Simulation summary

Task: estimate the r²SCAN+D3(BJ) result for monoclinic ordered Hf0.75Ti0.25S0.5Se1.5 [C2/m].
Answer: mean electron mass 0.54 electron masses

Task: estimate the LDA result for triclinic Cu1 Mn1 O2 [P-1] (-1% (001) biaxial strain).
Answer: computed band gap 0.58 eV

Task: estimate the PET-MAD-S 1.6 (machine-learned potential) result for Mg2RhAl3 [R-3m].
Answer: elastic constant C44 66.27 GPa, Poisson's ratio (Hill average) 0.209, longitudinal speed of sound in a polycrystal 6.659 km/s, transverse speed of sound in a polycrystal 4.040 km/s and elastic Debye temperature 520.1 K

Q: What does SCAN give for Mg3Lu4Al [P4/mmm] (on the lattice of Mg3Sc4Al)?
A: The density of states within about 0.2 eV of the Fermi level is 0.746 states/eV per atom.